DFT results

At the DFT (r2SCAN) level, Sc6AuP2Se3 (space group C2/m) shows an absorptive part of the interband relative permittivity at 3 eV of 7.0 and an absorptive part of the interband relative permittivity at 5 eV of 8.8. At the r2SCAN+rVV10 level, platinum rhodium telluride (PtRhTe<sub>2</sub>) (space group No. 160) shows an absorptive part of the interband relative permittivity at 3 eV of 7.8 and an absorptive part of the interband relative permittivity at 5 eV of 4.9. According to DFT (r2SCAN), MgMnNi2C (space group P4/mmm, No. 123) has an absorptive part of the interband relative permittivity at 3 eV of 9.9 and an absorptive part of the interband relative permittivity at 5 eV of 6.9. At the DFT (r2SCAN) level, zirconium niobium phosphide (ZrNb<sub>2</sub>P) (space group No. 63) shows an absorptive part of the interband relative permittivity at 0.5 eV of 35, an absorptive part of the interband relative permittivity at 0.75 eV of 36, an absorptive part of the interband relative permittivity at 1 eV of 33, an absorptive part of the interband relative permittivity at 1.25 eV of 31, an absorptive part of the interband relative permittivity at 1.5 eV of 29 and an absorptive part of the interband relative permittivity at 2 eV of 22. At the DFT (r2SCAN) level, VCrMnGa intermetallic (space group No. 216) shows an absorptive part of the interband relative permittivity at 3 eV of 17 and an absorptive part of the interband relative permittivity at 5 eV of 8.8. At the DFT (r2SCAN) level, scandium platinum arsenide (Sc<sub>5</sub>Pt<sub>2</sub>As) (space group No. 140) shows an absorptive part of the interband relative permittivity at 0.5 eV of 65, an absorptive part of the interband relative permittivity at 0.75 eV of 50, an absorptive part of the interband relative permittivity at 1 eV of 36, an absorptive part of the interband relative permittivity at 1.25 eV of 28, an absorptive part of the interband relative permittivity at 1.5 eV of 21 and an absorptive part of the interband relative permittivity at 2 eV of 12. At the DFT (r2SCAN) level, Sc<sub>5</sub>CuZn<sub>4</sub> intermetallic (space group No. 123) shows an absorptive part of the interband relative permittivity at 0.5 eV of 22, an absorptive part of the interband relative permittivity at 0.75 eV of 7.5, an absorptive part of the interband relative permittivity at 1 eV of 5.9, an absorptive part of the interband relative permittivity at 1.25 eV of 13, an absorptive part of the interband relative permittivity at 1.5 eV of 17 and an absorptive part of the interband relative permittivity at 2 eV of 14. At the DFT (r2SCAN) level, BaGeF (space group No. 166) shows an absorptive part of the interband relative permittivity at 0.5 eV of 0.60, an absorptive part of the interband relative permittivity at 0.75 eV of 0.55, an absorptive part of the interband relative permittivity at 1 eV of 2.2, an absorptive part of the interband relative permittivity at 1.25 eV of 4.9, an absorptive part of the interband relative permittivity at 1.5 eV of 4.6 and an absorptive part of the interband relative permittivity at 2 eV of 8.0. At the DFT (r2SCAN) level, MoMnAl<sub>2</sub> intermetallic (space group No. 99) shows an absorptive part of the interband relative permittivity at 3 eV of 29 and an absorptive part of the interband relative permittivity at 5 eV of 11. At the DFT (r2SCAN) level, Sc<sub>4</sub>ZrCo intermetallic (space group No. 123) shows an absorptive part of the interband relative permittivity at 0.5 eV of 46, an absorptive part of the interband relative permittivity at 0.75 eV of 42, an absorptive part of the interband relative permittivity at 1 eV of 37, an absorptive part of the interband relative permittivity at 1.25 eV of 28, an absorptive part of the interband relative permittivity at 1.5 eV of 19 and an absorptive part of the interband relative permittivity at 2 eV of 15. According to DFT (r2SCAN), GdCu2Zn3 (space group P6/mmm) has an absorptive part of the interband relative permittivity at 0.5 eV of 106, an absorptive part of the interband relative permittivity at 0.75 eV of 57, an absorptive part of the interband relative permittivity at 1 eV of 28, an absorptive part of the interband relative permittivity at 1.25 eV of 19, an absorptive part of the interband relative permittivity at 1.5 eV of 15 and an absorptive part of the interband relative permittivity at 2 eV of 12. At the DFT (r2SCAN) level, Hf<sub>3</sub>NbC<sub>2</sub>As<sub>2</sub> (space group No. 156) shows an absorptive part of the interband relative permittivity at 0.5 eV of 45, an absorptive part of the interband relative permittivity at 0.75 eV of 21, an absorptive part of the interband relative permittivity at 1 eV of 23, an absorptive part of the interband relative permittivity at 1.25 eV of 23, an absorptive part of the interband relative permittivity at 1.5 eV of 22 and an absorptive part of the interband relative permittivity at 2 eV of 17. At the r2SCAN+rVV10 level, Y<sub>8</sub>Ge<sub>3</sub>Te<sub>4</sub>S (space group No. 166) shows an absorptive part of the interband relative permittivity at 0.5 eV of 4.4, an absorptive part of the interband relative permittivity at 0.75 eV of 1.2, an absorptive part of the interband relative permittivity at 1 eV of 1.8, an absorptive part of the interband relative permittivity at 1.25 eV of 5.4, an absorptive part of the interband relative permittivity at 1.5 eV of 8.5 and an absorptive part of the interband relative permittivity at 2 eV of 10. At the DFT (r2SCAN) level, Pt<sub>2</sub>Cu<sub>9</sub>Au intermetallic (space group No. 123) shows an absorptive part of the interband relative permittivity at 0.5 eV of 37, an absorptive part of the interband relative permittivity at 0.75 eV of 49, an absorptive part of the interband relative permittivity at 1 eV of 45, an absorptive part of the interband relative permittivity at 1.25 eV of 27, an absorptive part of the interband relative permittivity at 1.5 eV of 22 and an absorptive part of the interband relative permittivity at 2 eV of 16. At the DFT (r2SCAN) level, ThCr2Si2-type Co2SmP2 shows an absorptive part of the interband relative permittivity at 0.5 eV of 24, an absorptive part of the interband relative permittivity at 0.75 eV of 20, an absorptive part of the interband relative permittivity at 1 eV of 18, an absorptive part of the interband relative permittivity at 1.25 eV of 27, an absorptive part of the interband relative permittivity at 1.5 eV of 22 and an absorptive part of the interband relative permittivity at 2 eV of 16. According to DFT (r2SCAN), MgAgAs (space group Pnma) has an absorptive part of the interband relative permittivity at 3 eV of 19 and an absorptive part of the interband relative permittivity at 5 eV of 11.